DFT results

Task: estimate the DSH result for a neutral O interstitial in Cs3SO4F (P-43m) (36-atom cell).
Answer: net spin moment of the cell 2 μB

Q: What does HSE give for Hf-site Y in MnHfF6 (No. 225) (1 out of 4)?
A: The net spin moment of the cell is 19 μB and the largest spin moment on one atom is 4.665 μB.

Q: What does LDA+U give for O-site N in ilmenite NiTiO3 (1 out of 24) (remark: not the ground state)?
A: The net spin moment of the cell is 15 μB and the largest spin moment on one atom is 1.668 μB.

Task: estimate the rVV10 result for W-site Er in 2H-WS2 (1 out of 8) (remark: doubtful).
Answer: net spin moment of the cell 0.938 μB and largest spin moment on one atom 2.715 μB

Q: What does GGA-PBEsol give for Sc-site Pb in zircon-type ScVO4 (25% Pb substitution) (remark: doubtful)?
A: The net spin moment of the cell is 0.198 μB and the largest spin moment on one atom is 0.041 μB.

Task: estimate the TM result for neutral Li at an interstitial site in LuF3 (No. 221) (periodic cell with 32 atoms) (remark: doubtful).
Answer: net spin moment of the cell 0.003 μB and largest spin moment on one atom 0.000 μB

Q: What does r2SCAN+D3(BJ) give for Se-site P (site 3 of 4) in TiSnS2Se2 (No. 156) (1 out of 16) (remark: doubtful: the moment doesn't fit the electron count, so bands are partly filled on this k-mesh)?
A: The net spin moment of the cell is 0.779 μB and the largest spin moment on one atom is 0.202 μB.

Task: estimate the HLE17 result for As substituting for Si in ZrSiO4 (I41/amd) (1 in 6).
Answer: net spin moment of the cell 0.999 μB and largest spin moment on one atom 0.202 μB

Task: estimate the AM05 result for Hg-site Ag in Cs2K2HgSb2 (No. 166) (1 out of 4).
Answer: net spin moment of the cell 1 μB and largest spin moment on one atom 0.291 μB

Task: estimate the r²SCAN result for a neutral Sc vacancy defect in ordered Sc0.4In0.2Ga0.4N (No. 166) (periodic cell with 40 atoms).
Answer: net spin moment of the cell 2.993 μB and largest spin moment on one atom 0.234 μB

Task: estimate the GGA-PBEsol result for K substituting for Ba in BaMnCO3F2 (P63/m) (1 in 6).
Answer: net spin moment of the cell 29 μB and largest spin moment on one atom 3.999 μB

Q: What does r2SCAN+rVV10 give for Cl-site O (2-fold site) in KMnCl3 (No. 140) (1 out of 24)?
A: The net spin moment of the cell is 1 μB and the largest spin moment on one atom is 4.482 μB.